free-standing (101) slab of tetragonal (P42/nmc) ZrO2 with 6 cation layers, indexed on a 3.6 × 3.6 × 5.2 Å cell, bare, doped with 1 La for Zr and 1 F for O per 45 Å² cell, dopants in the second cation layer | one-shot HSE06 on r²SCAN+rVV10 orbitals and geometries (remark: not checked against measurements) | solution energy (taking up hexagonal La2O3 and HF and giving off monoclinic ZrO2 and H2O) -1.185 eV per La
β-Si3N4(0001) with 6.0 OH and 6.0 NH per nm², etch step (*N)2(*NH)SiF + HF(g) → (*N)(*NH)SiF2 + *NH (HF breaking the Si-N back bond (to *N), with a neighbouring group of the surface as the proton's relay), 1.50 nm² cell | rev-vdW-DF2//r²SCAN+rVV10 (remark: not checked against measurements; the surface is metastable, as it has a lower form) | adsorption energy before reaction (negative if bound) -0.58 eV | reaction energy (from the separated reactants to the product) 0.33 eV | reaction energy (from the separated reactants to the product, at the best site found) -0.14 eV
zircon-type HfSiO4, yttrium dopant on a hafnium site, charge 0, spin 1/2, about C1 symmetry, nucleus: O with 1 Si at 1.66 Å and 2 Hf at 2.11 to 2.82 Å, with the most spin | HSE (remark: the defect's images may have set the spin's place) | principal ¹⁷O hyperfine value (smallest in size) 35.6 MHz | principal ¹⁷O hyperfine value (middle in size) 36.6 MHz | principal ¹⁷O hyperfine value (largest in size) -236 MHz | core-polarization part of the isotropic ¹⁷O hyperfine coupling 76.6 MHz
WSe2 (P63/mmc), 2H polytype, in tension along [10-10], other stresses relaxed | r²SCAN+rVV10 | transverse strain (perpendicular to the load and to [-12-10], at 30% tensile strain) -5.0 % | transverse strain (perpendicular to the load and to [-12-10], at 32.5% tensile strain) -4.9 %
cubic rocksalt (B1) AlN with gallium and yttrium substituting 12.5% and 12.5% of the cations, respectively, stress-free, one quasi-random Al36Ga6Y6N48 cell | r²SCAN+rVV10 (remark: this method missed its lab check) | energy relative to the wurtzite phase 391.2 meV per formula unit
anatase TiO2 (I41/amd), palladium dopant on a titanium site | DD-RSH-CAM (remark: less sure for a partly filled d or f shell) | transition level above valence band (0/-1) 2.65 eV | transition level below conduction band (0/-1) 2.01 eV
amorphous In-Ga-Zn-O (In:Ga:Zn = 4:1:1), O atom (bonded to 2 In, 1 Ga and 1 Zn; 2.96 Å from the defect) at an O vacancy (charge 0; the missing O was bonded to 4 In; nearest metals In at 1.6 Å, In at 1.9 Å, In at 2.0 Å, In at 2.7 Å and In at 3.6 Å) | r²SCAN (remark: not checked against measurements; a learned potential made the glass; with the core hole its sign may differ) | initial-state O 1s binding-energy shift (relative to its element's mean in the defect-free film) 0.34 eV | initial-state O 1s binding-energy shift (relative to the same atom without the defect) 0.17 eV
amorphous In-Ga oxide (In:Ga = 1:2), O atom (neighbours Ga at 1.82 Å (which has 3 O), Ga at 1.88 Å (4 O), Ga at 2.19 Å (5 O); 2.92 Å from the defect) at an O vacancy (charge +1; the missing O was bonded to 3 Ga; nearest metals Ga at 1.6 Å, Ga at 1.8 Å, Ga at 2.1 Å, In at 3.1 Å and Ga at 3.6 Å) | HSE06 on r²SCAN geometries (remark: not checked against measurements; a learned potential made the glass; it may ionize in a larger cell; this form is never the stable one in HSE06) | isotropic ¹⁷O hyperfine coupling -51.2 MHz | principal ¹⁷O hyperfine value (smallest in size) -40.8 MHz | principal ¹⁷O hyperfine value (middle in size) -41.1 MHz | principal ¹⁷O hyperfine value (largest in size) -71.7 MHz
Cl-covered monoclinic HfO2(-111), 9.2 Cl atoms/nm², reaction Hf* + 4 Cl* + 3 NH3(g) → Hf vacancy + HfCl(NH2)3(g) + 3 HCl(g) at a top Hf atom (originally bonded to 4 O and 3 Cl), 1.31 nm² cell | RPBE//r²SCAN+rVV10 (remark: r2SCAN+rVV10 missed its lab check on which materials etch; includes the strain of a crowded layer; may include a rearrangement of the surface) | overall reaction energy per atom removed 0.46 eV
3C-SiC (F-43m), magnesium dopant on a silicon site, 3C polytype, charge -1, spin 1/2, about C3v symmetry, nucleus: Si with 4 C at 1.88 to 1.89 Å, 4.59 Å from the atom with the most spin, mean of 3 alike | r²SCAN on HSE06 geometries | net spin on the atom (in its Voronoi cell) 0.005 electrons
Ge:MgZnO2 (Pmc2₁) at [Ge] = 6.6×10²⁰ cm⁻³, i.e. 3.12% of the Zn sites, ordered alloy, periodic array of neutral dopants, at the undoped r2SCAN lattice, site symmetry m, no spin-orbit coupling | r²SCAN (remark: not checked against measurements; another form is close in energy, and other methods may prefer it; one dopant per cell can't show mixed charge states) | number of free carriers per dopant in the host's bands 0.00
the reaction MoO2Br2* → MoO2Br* + Br* on Si-terminated Mo3Si(110) precovered with 8.9 Si per nm², 1.35 nm² cell | harmonic transition-state theory on rev-vdW-DF2 (remark: this method missed its lab check on clean surfaces' barriers; may be too fast, as any rise to the separated fragments isn't counted) | log10 of the forward rate constant in s⁻¹ (200 °C) 10.0 | log10 of the forward rate constant in s⁻¹ (300 °C) 10.5 | log10 of the forward rate constant in s⁻¹ (400 °C) 10.8 | log10 of the reaction probability per collision from the gas (300 °C) 0.0
HfAl (Cmcm), C at a vacancy of Al near Al on Hf's site | RPBE (remark: not checked against measurements) | formation energy relative to that of interstitial C next to a vacancy of Hf -0.21 eV
Ni3Si (Pm-3m), palladium interstitial migration | PBEsol on r²SCAN geometries (remark: not checked against measurements) | migration barrier (in all three dimensions) 1.47 eV | solution energy at the highest saddle (against bulk Pd) 5.28 eV
the reaction Al(CH3)2Cl* → Al(CH3)Cl* + CH3* on Al/Ni-terminated NiAl(110) precovered with 2.4 dmap per nm², 1.64 nm² cell, dmap: 1-dimethylamino-2-propoxide | harmonic transition-state theory on optB88-vdW//rev-vdW-DF2 (remark: the same calculation in rev-vdW-DF2 missed its lab check on clean surfaces' barriers; the layer has a lower arrangement that the search missed; the barrier may be too high, as the path starts above the reactants' lowest state; the layer rearranges into a higher form than its reference, and a lower one may exist; may be too fast, as any rise to the separated fragments isn't counted) | log10 of the forward rate constant in s⁻¹ (200 °C) 8.0 | log10 of the forward rate constant in s⁻¹ (300 °C) 8.7 | log10 of the forward rate constant in s⁻¹ (400 °C) 9.3
the aqueous cleavage of the Si-N bond of Si(NHSiH3)2(OH)-NHSiH3 (a cluster model of silicon nitride) by H2O2 (keeping its O-O bond), 3 further explicit waters, etchant at 1 mol/L, associative path | PBE0-D3(BJ)/SMD//B3LYP-D4 (remark: this method missed its lab check; ωB97M-V's Si-N barriers are far below those from measured etch rates) | Gibbs energy barrier at 25 °C (largest rise from the reactants or any minimum reached first) 92.8 kJ/mol | log10 of the Eyring rate per bond in s⁻¹ (25 °C, 1 mol/L of etchant) -3.5